Computed values

compound & symmetry & theory & volume [Å³/atom] \\
\hline
LaPbAlNbO6 & F-43m & GGA-PBE & 12 \\
PtNiAl3 & P3m1 & MACE-MPA-0 (machine-learned potential) & 15 \\
Pb2LaVO6 & Pmm2 & GGA-PBE & 18 \\
Ge2ZrHfO6 & P4/mmm & GGA-PBE & 14 \\